ferroelectric orthorhombic hafnium oxide, F–Sr defect pair (F(O)–Sr(Hf))
functional: r²SCAN
remark: the host may rearrange around F_O–Sr_Hf(+2); the host may rearrange around Sr_Hf(+1)
binding energy (F(O)^{+} + Sr(Hf)^{+} → (F(O)–Sr(Hf))^{2+}, positive = bound): 0.33 eV

K2NaCo(CN)6 in P21/c, (001) surface, ending in N over K and C
functional: r²SCAN
surface formation energy: 0.2 J/m^2

sylvanite AuAgTe4(102) surface, terminated by 2 Te, with AgAu beneath
functional: r2SCAN+rVV10
surface formation energy: 0.6 J/m^2

CuTiGe(001) surface in Pnma, no. 62, Cu-terminated, with Ge beneath
functional: r²SCAN
surface formation energy: 1.9 J/m^2

VCu3Te3S in R3m, no. 160, Si replacing vanadium
functional: r2SCAN with HSE06 band edges
(-/0) acceptor level above the valence band: 0.06 eV
(-/0) acceptor level below the conduction band: 0.99 eV

NdCuS2 in P21/c, S vacancy, site 4e at 0.41 0.12 0.72
functional: HSE
remark: 4f levels left out
(0/2+) transition level above the valence band: 1.07 eV
(0/2+) transition level below the conduction band: 1.00 eV
(-/0) acceptor level above the valence band: 1.97 eV
(-/0) acceptor level below the conduction band: 0.09 eV

SnYb2(10-10) surface in P63/mmc, no. 194, terminated by a half-occupied layer of Yb, with YbSn beneath
functional: r²SCAN
surface formation energy: 1.0 J/m^2

Y2SiO4S(010) surface in Pbcm, no. 57, Y-terminated, with 2 O beneath
functional: r²SCAN
Δz of surface Y (positive away from the slab center): -0.54 Å

rutile zinc fluoride in P42/mnm, no. 136, Al replacing Zn, optimal growth conditions for forming the defect
functional: r2SCAN with HSE06 band edges
formation energy with the Fermi level at midgap: -1.29 eV

AuCuCaSi2(101) surface in I-4m2, no. 119, Cu-terminated, with Si beneath and, on the other side, Ca-terminated, with Au beneath
functional: r²SCAN
mean surface excess energy per unit area: 1.17 J/m^2
tensile surface stress averaged over both faces and all in-plane directions: 0.4 N/m

NdOCl in P4/nmm, N on O's site
functional: DD-RSH-CAM
remark: further charges may be stable; 4f levels left out
(2+/3+) triple donor level above the valence band: 1.67 eV
(2+/3+) triple donor level below the conduction band: 5.57 eV
(-/2+) transition level above the valence band: 2.86 eV
(-/2+) transition level below the conduction band: 4.38 eV

GeP2 in Pbam, (010) surface, ending in P over P and P, from the bulk band edges
functional: HSE
CBM depth below vacuum: 4.0 eV

fergusonite yttrium niobate, Ti replacing Nb
functional: HSE
remark: further charges may be stable
(+/2+) double donor level above the valence band: 0.66 eV
(+/2+) double donor level below the conduction band: 4.58 eV
(-/+) transition level above the valence band: 1.02 eV
(-/+) transition level below the conduction band: 4.22 eV

wurtzite ZnS in P63mc, S on Zn's site
functional: HSE
zero-phonon line (ZPL) for hole capture at q = -1: 2.00 eV
lattice relaxation energy for hole capture by the -1 charge state: 0.91 eV
avg. phonon energy (h⁺ capture at q = -1): 23 meV
Huang–Rhys factor S (lower bound, hole capture, q = -1): 40.2
classical activation barrier to radiationless hole capture at a centre of charge -1: 0.33 eV
emission peak energy for radiative hole capture in charge state -1: 1.09 eV

Sn3GeO8 in Immm, no. 71, N replacing O, 4h site at (0, 0.2, 0.5)
functional: r2SCAN with HSE06 band edges
zero-phonon line (ZPL) for hole capture at q = -1: 2.32 eV
lattice relaxation energy for hole capture by the -1 charge state: 0.97 eV
avg. phonon energy (h⁺ capture at q = -1): 56 meV
Huang–Rhys factor S (lower bound, hole capture, q = -1): 17.1
classical activation barrier to radiationless hole capture at a centre of charge -1: 0.47 eV
emission peak energy for radiative hole capture in charge state -1: 1.35 eV

Ir3NiO6 in P2/m, no. 10
functional: r²SCAN
formation enthalpy: -0.8 eV/atom